Computed values

crystal & symmetry & case & functional & remark & result \\
\hline
HfCr2In & P4/mmm & - & PBEsol & not the ground state & lowest Γ-point phonon frequency excluding acoustic modes (imaginary reported as negative) 111.7 1/cm \\
Co$_6$Ga$_5$Al & Cmmm & - & MACE-MPA-0 (machine-learned potential) & - & lowest Γ-point phonon frequency excluding acoustic modes (imaginary reported as negative) 112.7 1/cm \\
Ba$_2$AuO$_2$F & R-3m & - & SevenNet-0 (machine-learned potential) & - & lowest Γ-point phonon frequency excluding acoustic modes (imaginary reported as negative) 38.39 1/cm \\
PtN$_2$O$_2$ & R-3m & - & rev-vdW-DF2 & - & lowest Γ-point phonon frequency excluding acoustic modes (imaginary reported as negative) 57.22 1/cm; threshold energy for strong absorption (10 per micrometer) 2.180 eV; power reflection coefficient at 589 nm 28.55 %; refractive index n (λ = 589 nm) 3.282; extinction coefficient at 589 nm 0.198; refractive index n (λ = 193 nm) 1.456 \\
ordered In$_{0.75}$Ga$_{0.25}$As$_{0.75}$Sb$_{0.25}$ & Amm2 & - & PBEsol & - & lowest Γ-point phonon frequency excluding acoustic modes (imaginary reported as negative) 39.80 1/cm \\
Gd$_2$ScO$_2$ & I4/mmm & - & PET-OMat-S (machine-learned potential) & - & lowest Γ-point phonon frequency excluding acoustic modes (imaginary reported as negative) 76.45 1/cm \\
PbNb$_2$S$_6$ & P-31m & - & SevenNet-l3i5 (machine-learned potential) & - & lowest Γ-point phonon frequency excluding acoustic modes (imaginary reported as negative) 23.10 1/cm \\
C$_6$Al$_2$Cl$_{10}$N$_2$S$_4$ & P-1 & at 0.5 GPa & rVV10 & - & lowest Γ-point phonon frequency excluding acoustic modes (imaginary reported as negative) 36.83 1/cm \\
Ca$_2$MgAg$_4$Al$_3$ & P-4m2 & - & PET-MAD-S 1.6 (machine-learned potential) & - & lowest Γ-point phonon frequency excluding acoustic modes (imaginary reported as negative) 51.81 1/cm \\
Ba$_2$SnAs$_2$ & Immm & - & MACE-MPA-0 (machine-learned potential) & - & lowest Γ-point phonon frequency excluding acoustic modes (imaginary reported as negative) 54.62 1/cm \\
CaCu$_5$AlGa & Cmcm & - & PET-OMat-S (machine-learned potential) & - & lowest Γ-point phonon frequency excluding acoustic modes (imaginary reported as negative) -43.83 1/cm \\
BiInK$_2$I$_6$ & R3, rhombohedral & - & PBEsol & - & lowest Γ-point phonon frequency excluding acoustic modes (imaginary reported as negative) 27.18 1/cm \\
W$_3$Si$_5$C$_8$ & P3m1 & - & PET-OMAD-S (machine-learned potential) & - & lowest Γ-point phonon frequency excluding acoustic modes (imaginary reported as negative) 39.37 1/cm \\
Ca$_3$Ag$_3$As$_2$Sb & P-62m & - & PBEsol & - & lowest Γ-point phonon frequency excluding acoustic modes (imaginary reported as negative) 64.39 1/cm \\
FeCuSi & P6$_3$/mmc & - & PBEsol & not the ground state & lowest Γ-point phonon frequency excluding acoustic modes (imaginary reported as negative) 73.08 1/cm \\
TiMo4Al & C2/m & - & PET-OMat-S (machine-learned potential) & - & lowest Γ-point phonon frequency excluding acoustic modes (imaginary reported as negative) 148.5 1/cm \\
Hf$_3$Ga$_5$ & Pmmm & - & SevenNet-l3i5 (machine-learned potential) & - & lowest Γ-point phonon frequency excluding acoustic modes (imaginary reported as negative) 59.03 1/cm \\
KClF6 & R-3m & - & PET-MAD-S 1.6 (machine-learned potential) & - & lowest Γ-point phonon frequency excluding acoustic modes (imaginary reported as negative) -54.99 1/cm \\
Ti$_5$Zn$_2$Al & I4/mmm & - & HSE06 & - & lowest Γ-point phonon frequency excluding acoustic modes (imaginary reported as negative) 149.2 1/cm \\
Cu$_2$AlBSe$_4$ & Ama2 & - & PET-OMat-S (machine-learned potential) & - & lowest Γ-point phonon frequency excluding acoustic modes (imaginary reported as negative) 44.54 1/cm \\
B$_6$NSb$_5$ & Pmm2 & - & PET-OMat-S (machine-learned potential) & - & lowest Γ-point phonon frequency excluding acoustic modes (imaginary reported as negative) -468.8 1/cm \\
SrLa2SnO6 & R-3 & - & MACE-MPA-0 (machine-learned potential) & - & lowest Γ-point phonon frequency excluding acoustic modes (imaginary reported as negative) 108.7 1/cm \\
C$_{12}$H$_{14}$MnN$_4$O$_{14}$ & P-1 & - & BEEF-vdW & - & lowest Γ-point phonon frequency excluding acoustic modes (imaginary reported as negative) 42.08 1/cm \\
Ca$_3$Au$_2$AgAl$_3$ & P-62m & - & PET-OMAD-S (machine-learned potential) & - & lowest Γ-point phonon frequency excluding acoustic modes (imaginary reported as negative) 62.13 1/cm \\
NiAg$_3$Cu$_4$ & Pmm2 & - & PET-OMat-S (machine-learned potential) & - & lowest Γ-point phonon frequency excluding acoustic modes (imaginary reported as negative) 84.30 1/cm \\
CO2 & P42/mnm & at 3 GPa & HSE06+D3 & - & lowest Γ-point phonon frequency excluding acoustic modes (imaginary reported as negative) 126.1 1/cm \\
LuIrSi$_3$ & I4mm & - & PET-OMat-S (machine-learned potential) & - & lowest Γ-point phonon frequency excluding acoustic modes (imaginary reported as negative) 82.18 1/cm \\
SrPtSn & P2$_1$3 & - & MACE-MPA-0 (machine-learned potential) & - & lowest Γ-point phonon frequency excluding acoustic modes (imaginary reported as negative) 34.36 1/cm \\
InBr & Cmcm & under biaxial strain of -1.5% in the (010) plane & PBEsol & - & lowest Γ-point phonon frequency excluding acoustic modes (imaginary reported as negative) 24.80 1/cm \\
ordered SnZnSe$_{0.5}$Te$_{1.5}$ & I4/mmm & - & PET-OMAD-S (machine-learned potential) & - & lowest Γ-point phonon frequency excluding acoustic modes (imaginary reported as negative) -60.78 1/cm \\
ScAl$_2$Ga$_6$ & P6/mmm & - & MACE-MPA-0 (machine-learned potential) & doubtful: it relaxed to a cell whose proportions differ from the given one's by over 8% & lowest Γ-point phonon frequency excluding acoustic modes (imaginary reported as negative) -54.44 1/cm \\
FeMoSe$_4$ & P2/c & - & r²SCAN & - & lowest Γ-point phonon frequency excluding acoustic modes (imaginary reported as negative) 100.6 1/cm \\